| Crystal | Symmetry | Theory | Remark | Energy of formation [eV/atom] |
|---|---|---|---|---|
| Be2Zn3Te5 | R3m, #160 | HSE06 | doubtful: it includes the strain energy of another functional's geometry | -0.5 |
| Na2H2Te | C2/c, #15 | PBEsol+D3(BJ) | - | -0.6 |
| In4As3Sb | R3m | MS-B86bl | doubtful: it includes the strain energy of another functional's geometry | -0.2 |
| C26H10N4Se4 | P-1, #2 | rVV10 | - | 0.1 |
| Ru3Pd3Al5Ga | Cmm2 | LAK | doubtful: it includes the strain energy of another functional's geometry | -0.8 |
| Pt3PdNi4 | P4mm, #99 | r2SCAN | - | -0.1 |
| Ba2AsBr | R-3m, #166 | SevenNet-l3i5 (machine-learned potential) | - | -1.7 |
| FeCo4Pt | F-43m | TM | - | 0.0 |
| Ta5Cr2 | R-3m, #166 | HSE06 | doubtful: it includes the strain energy of another functional's geometry | 0.3 |
| Pd3Au2AgPb2 | Amm2 | PET-OMat-S (machine-learned potential) | - | -0.1 |
| UPd2Al3 | P6/mmm, #191 | PBEsol | not the ground state | -0.5 |
| MgHg2ZnO4 | Pmm2, #25 | HSE06+D3(BJ) | doubtful: it includes the strain energy of another functional's geometry | -1.0 |
| TaCu5 | C2/m, #12 | r2SCAN+rVV10 | - | 0.1 |
| Lu2Rh5B4 | Fmmm, #69 | HSE06 | - | -0.9 |
| 1T-Sc2CCl2 | - | r2SCAN+D3(BJ) | - | -1.9 |
| ordered LaAs0.8Sb0.2 | R-3m, #166 | HSE06 | doubtful: it includes the strain energy of another functional's geometry | -1.8 |
| Cd5MgSSe5 | P3m1, #156 | r2SCAN | - | -0.9 |
| RhCuAl4 | C2/m, #12 | MACE-MPA-0 (machine-learned potential) | - | -0.4 |
| BaSrAl2F10 | C2 | r2SCAN | - | -4.0 |
| Au2AgSn | P4/mmm, #123 | TM | - | -0.1 |
| MnBiO | R-3m, #166 | PBEsol | - | -0.7 |
| SbGaF6 | R-3 | HSE06 | - | -2.5 |
| Ta6W5Ru | Immm, #71 | HSE06 | - | -0.2 |
| GdScSn | I4/mmm | rMS-RPBEl | doubtful: it includes the strain energy of another functional's geometry | -0.7 |